r2SCAN+rVV10 shifted to the HSE06 gap predicts that Ra2VS4 (P2_1/m, No. 11) has a refractive index at 589 nm nearly parallel to a* of 2.27, an index of refraction at 589 nm for light polarized 8° from the c-axis of 2.33 and an index of refraction at 9° to the b-axis for a wavelength of 589 nm of 2.42. r2SCAN+U shifted to the HSE06 gap predicts that CuCrO2 (copper(I) chromite) (P6_3/mmc, No. 194) has a refractive index perpendicular to the c axis at 589 nm of 2.61 and a refractive index along the c axis at 589 nm of 2.36. r2SCAN+rVV10 shifted to the HSE06 gap gives CrPS4 (chromium phosphorus tetrasulfide) (P-1, No. 2) an index of refraction at 42° to the b-axis for a wavelength of 589 nm of 2.29, an index of refraction at 589 nm for light polarized 47° from the c-axis of 2.65 and a refractive index at 589 nm for light polarized at 3° to a of 2.93. r2SCAN shifted to the HSE06 gap gives Pm(SeO3)Cl (Pnma, No. 62) an index of refraction for a-polarized light (589 nm) of 1.76, a refractive index n along [010] at λ = 589 nm of 1.80 and a refractive index along the c axis at 589 nm of 1.86. r2SCAN+U shifted to the HSE06 gap predicts that Ag3MnF6 (P2_1/c, No. 14) has a refractive index at 589 nm for light polarized at 7° to a of 1.77, a refractive index n along [010] at λ = 589 nm of 1.86 and an index of refraction at 589 nm almost perpendicular to the ab-plane of 1.86. r2SCAN shifted to the HSE06 gap predicts that Na2GdTbO4 (I-4m2, No. 119) has a refractive index perpendicular to the c axis at 589 nm of 1.87 and a refractive index along the c axis at 589 nm of 1.91. r2SCAN+rVV10 shifted to the HSE06 gap predicts that C7H19Cl2N3OPtS (Cc, No. 9) has a refractive index n along [010] at λ = 589 nm of 1.68, a refractive index at 589 nm for light polarized at 16° to a of 1.70 and an index of refraction at 589 nm for light polarized 45° from the c-axis of 1.78. r2SCAN+rVV10 shifted to the HSE06 gap predicts that AgCuBrCl2 (P-1, No. 2) has a refractive index at 589 nm for light polarized at 42° to a of 2.17, a refractive index at 589 nm for light polarized at 48° to a of 3.11 and an index of refraction at 46° to the b-axis for a wavelength of 589 nm of 4.32. r2SCAN shifted to the HSE06 gap gives Ca2TaN3 (Cmce, No. 64) an index of refraction for a-polarized light (589 nm) of 2.47, a refractive index n along [010] at λ = 589 nm of 2.49 and a refractive index along the c axis at 589 nm of 2.54. r2SCAN+rVV10 shifted to the HSE06 gap gives Tl2PbSiO4 (Pmn21) an index of refraction for a-polarized light (589 nm) of 2.42, a refractive index n along [010] at λ = 589 nm of 2.34 and a refractive index along the c axis at 589 nm of 2.38. r2SCAN shifted to the HSE06 gap gives Gd2IrO6 (P212121) an index of refraction for a-polarized light (589 nm) of 2.98, a refractive index n along [010] at λ = 589 nm of 2.83 and a refractive index along the c axis at 589 nm of 2.77. r2SCAN shifted to the HSE06 gap predicts that Na3Mn2SbS6 (C2/m, No. 12) has a refractive index at 589 nm for light polarized at 6° to a of 1.81, a refractive index n along [010] at λ = 589 nm of 1.84 and an index of refraction at 589 nm almost perpendicular to the ab-plane of 2.27. r2SCAN+U shifted to the HSE06 gap predicts that KNiIrF6 (Imma, No. 74) has an index of refraction for a-polarized light (589 nm) of 1.63, a refractive index n along [010] at λ = 589 nm of 1.59 and a refractive index along the c axis at 589 nm of 1.57. r2SCAN+rVV10 shifted to the HSE06 gap predicts that FrPb2Cl5 (I4/mcm, No. 140) has a refractive index perpendicular to the c axis at 589 nm of 2.09 and a refractive index along the c axis at 589 nm of 2.01. r2SCAN shifted to the HSE06 gap gives CaMg30NbO32 (P4/mmm, No. 123) a refractive index perpendicular to the c axis at 589 nm of 1.76 and a refractive index along the c axis at 589 nm of 1.79. r2SCAN shifted to the HSE06 gap predicts that CmHPo (P-6m2, No. 187) has a refractive index perpendicular to the c axis at 589 nm of 3.61 and a refractive index along the c axis at 589 nm of 3.83. r2SCAN shifted to the HSE06 gap + spin-orbit coupling predicts that Li2PtI6 (R-3) has a refractive index perpendicular to the c axis at 589 nm of 3.17 and a refractive index along the c axis at 589 nm of 3.28. r2SCAN+rVV10 shifted to the HSE06 gap predicts that K2Ce2US6 (C2/m, No. 12) has an index of refraction at 589 nm for light polarized perpendicular to the ab-plane of 1.93, a refractive index at 589 nm for light polarized at 11° to a of 2.13 and an index of refraction at 11° to the b-axis for a wavelength of 589 nm of 2.18. r2SCAN+rVV10 shifted to the HSE06 gap predicts that RbTaH2Cl8 (P-1, No. 2) has a refractive index at 589 nm for light polarized at 50° to a of 1.83, a refractive index at 589 nm for light polarized at 42° to a of 1.84 and an index of refraction at 589 nm for light polarized 26° from the c-axis of 1.89. r2SCAN+U shifted to the HSE06 gap predicts that NiNb2O6 (nickel(II) niobate) (C2/m, No. 12) has an index of refraction at 589 nm for light polarized 24° from the c-axis of 2.26, a refractive index at 589 nm for light polarized at 47° to a of 2.51 and a refractive index n along [010] at λ = 589 nm of 2.60. r2SCAN shifted to the HSE06 gap gives Mg2NiH4 (C2/c) a refractive index n along [010] at λ = 589 nm of 2.71, an index of refraction at 589 nm for light polarized 38° from the c-axis of 2.71 and a refractive index at 589 nm for light polarized at 15° to a of 2.73. r2SCAN shifted to the HSE06 gap predicts that Na3Ga(HPO4)(PO4)(OH) (C2/m, No. 12) has a refractive index n along [010] at λ = 589 nm of 1.55, an index of refraction at 589 nm for light polarized 4° from the c-axis of 1.55 and a refractive index at 589 nm nearly parallel to a* of 1.57. r2SCAN+rVV10 shifted to the HSE06 gap predicts that KBr4 (P-1, No. 2) has a refractive index at 589 nm for light polarized at 37° to a of 1.71, an index of refraction at 29° to the b-axis for a wavelength of 589 nm of 2.79 and an index of refraction at 589 nm for light polarized 14° from the c-axis of 3.53. r2SCAN+rVV10 shifted to the HSE06 gap predicts that In2Se3 (Imm2) has an index of refraction for a-polarized light (589 nm) of 2.71, a refractive index n along [010] at λ = 589 nm of 3.00 and a refractive index along the c axis at 589 nm of 3.07.